With DFT-r2SCAN, we obtain for intermetallic La5YAu4Cd2 in I4mm, no. 107 a lowest optical phonon at the zone centre (negative if imaginary) of 17.94 cm⁻¹.
Calculations on the barium mercury oxide BaHgO2 in P63/mmc, no. 194 with LAK yield an energy of formation of -1.77 eV/atom.
Calculations on Si5C3 in R3m, no. 160 with rev-vdW-DF2 yield a density of states within about 0.2 eV of the Fermi level of 0.165 states/eV per atom.
Calculations on the magnesium tin bromide MgSnBr6 in R-3, no. 148 (+3% (0001) biaxial strain) with DFT-PBEsol yield a lowest optical phonon at the zone centre (negative if imaginary) of 46.68 cm⁻¹.